formula, symmetry, system, method, theoretical band gap E_g [eV]
HfIn2SiO7, Cm, -, HISS, 5.40
AlIrSc2, P4/mmm, "(110)-oriented surface, 9.3 Å thin film", DFT-HSE06, 0.00
Ga2CuNi3Zr2, P3m1, "(11-20)-oriented surface, 4.1 Å thin film", DFT-HSE06, 0.00
CoRh, P4mm, "(110)-oriented surface, 3.7 Å thin film", DFT-HSE06, 0.00
NiFe2Mn, P4mm, "(110)-oriented surface, 5.2 Å thin film", HISS, 0.00
Pd4Nb, I4/m, "(100)-oriented surface, 6.2 Å thin film", vdW-DF3-opt2, 0.00
Sb3Se4, R-3m, "2D sheet, 1-layer", HSE06+D3(BJ), 0.00
Rb2TeSeS4, P1, -, DD-PBE0, 2.22